According to PBEsol ΔSCF on HSE06 geometries, a C atom (bonded to 4 Si at 1.81 to 1.91 Å; bonded to the added Si; 2.3 Å into the 4H-SiC from the interface) at Si on C's site (charge +2; 2.6 Å into the 4H-SiC from the interface) in a stack of SiO₂/4H-SiC(112̄0) interface (remark: atoms' shifts narrowly missed their lab check; one small model of the interface; includes a wider rearrangement of the stack; atoms move off their sites; not converged with the cell's size) has a C 1s CLS vs. the mean BE inside defect-free 4H-SiC of 0.71 eV and a C 1s binding energy shift due to initial-state effects, relative to the line averaged over the 4H-SiC interior before the defect is introduced of 0.74 eV.

According to r²SCAN ΔSCF on r²SCAN+rVV10 geometries, a C atom (bonded to 3 H and C; C-C 1.52 Å) of intact adsorbed Hf(NEtMe)4 on α-cristobalite SiO2(101) with 4.9 F per nm² (coverage 0.61 per nm²) (remark: not checked against measurements) has a carbon 1s core-electron binding energy shift (ΔCEBE) from the C site with 3 H and one C as bonded neighbours in an isolated TEMAH molecule of 0.96 eV, an initial-state term of the C 1s core-level shift versus C with 3 H and C neighbours in Hf(NEtMe)4 vapour of 1.72 eV and a final-state relaxation contribution to the C 1s BE shift with respect to the C atom bonded to 3 H and C in the gas-phase tetrakis(ethylmethylamido)hafnium molecule of -0.76 eV.

According to PBEsol ΔSCF on r²SCAN+rVV10 geometries, a C atom (bonded to 2 H, N and C) of intact adsorbed HNEtMe on p(2×2)-O/Ir(111) (0.25 ML, fcc hollow) (surface concentration Γ = 0.98 nm⁻²) (remark: not checked against measurements) has a core-level C 1s binding-energy shift (relative to C bonded to 2 H, N and C in gaseous HNEtMe, after adding the adsorbate-free surface's work function) of -0.42 eV.

At the r²SCAN ΔSCF level, a Ca-for-Al substitution paired with a C-for-Al substitution in α-alumina (charge -2, atom: C with 2 O at 1.32 to 1.40 Å, 1 Al at 2.25 Å and 1 Ca at 2.79 Å, part of the defect) (remark: such values missed their lab check; less sure, as charge may have moved towards the hole) shows a C 1s core-level binding energy shift relative to substitutional C on the Al site in charge state +1 of -4.99 eV and a final-state screening term in ΔEB(C 1s) relative to C_Al(q = +1) of -0.23 eV.